Computed values

the barium lead sulfide Ba3Pb5S8 [P1] was studied in DD-r2SCANH with spin-orbit coupling, where its offset of the lowest direct gap above the band gap computed with DD-r²SCANH equals 0.00 eV.
Within DD-r2SCANH with spin-orbit coupling, layered perovskite K2ZnF4 is found to have an offset of the lowest direct gap above the band gap computed with DD-r²SCANH of 1.19 eV.
B1 TlCl was studied in DD-r2SCANH with spin-orbit coupling, where its offset of the lowest direct gap above the band gap computed with DD-r²SCANH equals 0.00 eV.
scheelite-type NaReO4 was studied in DD-r2SCANH with spin-orbit coupling, where its offset of the lowest direct gap above the band gap computed with DD-r²SCANH equals 0.00 eV.
B1 Cs1 F2 O3 Zn2 [R32] was studied in DD-r2SCANH with spin-orbit coupling, where its offset of the lowest direct gap above the band gap computed with DD-r²SCANH equals 0.54 eV.
B2 Ca2 Mg1 O6 [C2/m] was studied in DD-r2SCANH, where its offset of the lowest direct gap above the band gap computed with DD-r²SCANH equals 0.04 eV.
Within DD-r2SCANH with spin-orbit coupling, rhombohedral BaTiO3 [R3m] is found to have an offset of the lowest direct gap above the band gap computed with DD-r²SCANH of 0.31 eV.
Br6 Cs2 Ge1 Pb1 [P2_1/m] was studied in DD-r2SCANH with spin-orbit coupling, where its offset of the lowest direct gap above the band gap computed with DD-r²SCANH equals 0.10 eV.
Within DD-r2SCANH with spin-orbit coupling, RbBr3 [P4/mmm] is found to have an offset of the lowest direct gap above the band gap computed with DD-r²SCANH of 0.02 eV.
Within DD-r2SCANH with spin-orbit coupling, Cs2 O3 Te1 [P-3] is found to have an offset of the lowest direct gap above the band gap computed with DD-r²SCANH of 0.13 eV.
Within DD-r2SCANH with spin-orbit coupling, I1 Sb1 Zn2 [P-4m2] is found to have an offset of the lowest direct gap above the band gap computed with DD-r²SCANH of 0.00 eV.
Within DD-r2SCANH with spin-orbit coupling, the potassium niobium selenide KNbSe2 [P6_3/mmc] is found to have an offset of the lowest direct gap above the band gap computed with DD-r²SCANH of 0.19 eV.
the rubidium molybdenum selenide Rb2MoSe4 [Pnma] was studied in DD-r2SCANH with spin-orbit coupling, where its offset of the lowest direct gap above the band gap computed with DD-r²SCANH equals 0.00 eV.
NaScTi2O6 [Pmn21] was studied in DD-r2SCANH, where its offset of the lowest direct gap above the band gap computed with DD-r²SCANH equals 0.04 eV.
wurtzite-derived BeSiN2 was studied in DD-r2SCANH, where its offset of the lowest direct gap above the band gap computed with DD-r²SCANH equals 0.17 eV.
rocksaline MgWN2 was studied in DD-r2SCANH with spin-orbit coupling, where its offset of the lowest direct gap above the band gap computed with DD-r²SCANH equals 0.58 eV.
Within DD-r2SCANH with spin-orbit coupling, Cs2MgBr4 [Pnma] is found to have an offset of the lowest direct gap above the band gap computed with DD-r²SCANH of 0.00 eV.
Within DD-r2SCANH with spin-orbit coupling, KTlCl2 [P4/mmm] is found to have an offset of the lowest direct gap above the band gap computed with DD-r²SCANH of 0.00 eV.
Within DD-r2SCANH with spin-orbit coupling, Al4 As2 O9 [Pbam] is found to have an offset of the lowest direct gap above the band gap computed with DD-r²SCANH of 0.07 eV.
Within DD-r2SCANH with spin-orbit coupling, the thallium copper titanium telluride Tl2Cu2TiTe4 [C222] is found to have an offset of the lowest direct gap above the band gap computed with DD-r²SCANH of 0.37 eV.
Within DD-r2SCANH with spin-orbit coupling, Ca2 I1 Sb1 [R-3m] is found to have an offset of the lowest direct gap above the band gap computed with DD-r²SCANH of 0.56 eV.
Within DD-r2SCANH, Be1 Ca1 O4 Si1 [I-4] is found to have an offset of the lowest direct gap above the band gap computed with DD-r²SCANH of 0.18 eV.
the potassium chloride KCl3 [Pnnm] was studied in DD-r2SCANH, where its offset of the lowest direct gap above the band gap computed with DD-r²SCANH equals 0.12 eV.
YAl2AsSe6 [P1] was studied in DD-r2SCANH with spin-orbit coupling, where its offset of the lowest direct gap above the band gap computed with DD-r²SCANH equals 0.00 eV.
C4 O4 Sr1 [I-4m2] was studied in DD-r2SCANH with spin-orbit coupling, where its offset of the lowest direct gap above the band gap computed with DD-r²SCANH equals 0.00 eV.
the aluminum tantalum oxide AlTaO4 [P2/c] was studied in DD-r2SCANH with spin-orbit coupling, where its offset of the lowest direct gap above the band gap computed with DD-r²SCANH equals 0.25 eV.
the silver cadmium tantalum sulfide AgCdTaS4 [I222] was studied in DD-r2SCANH with spin-orbit coupling, where its offset of the lowest direct gap above the band gap computed with DD-r²SCANH equals 0.29 eV.
ordered KBr0.5Cl2.5 [P2_1/m] was studied in DD-r2SCANH with spin-orbit coupling, where its offset of the lowest direct gap above the band gap computed with DD-r²SCANH equals 0.00 eV.
the barium cerium oxide BaCeO3 [Imma] was studied in DD-r2SCANH with spin-orbit coupling, where its offset of the lowest direct gap above the band gap computed with DD-r²SCANH equals 0.00 eV.
Within DD-r2SCANH with spin-orbit coupling, RbAu3S2 [P-3m1] is found to have an offset of the lowest direct gap above the band gap computed with DD-r²SCANH of 0.22 eV.
Cl1 F2 H1 Pb1 [P2_1/m] was studied in DD-r2SCANH with spin-orbit coupling, where its offset of the lowest direct gap above the band gap computed with DD-r²SCANH equals 0.00 eV.
the sodium copper telluride NaCuTe [P4/nmm] was studied in DD-r2SCANH with spin-orbit coupling, where its offset of the lowest direct gap above the band gap computed with DD-r²SCANH equals 0.00 eV.